Simulation summary

DFT-HSE06 predicts that a Pᵢ center in 3C-SiC (space group #216) (charge state +1) (remark: from a small supercell, whose images affect the defect strongly) has a minimum phosphorus–carbon separation r_min of 1.80 Å, a k_stretch(P–C) for the nearest C of 10.1 eV/Å², a separation between the phosphorus atom and each of its 2 nearest silicon atoms of 2.12 Å, a P–Si bond-stretching force constant (2 nearest Si neighbours) of 16.4 eV/Å², a distance between P and its 3rd closest Si neighbor of 2.26 Å and a P–Si bond-stretching force constant k (3rd closest Si atom) of 7.8 eV/Å².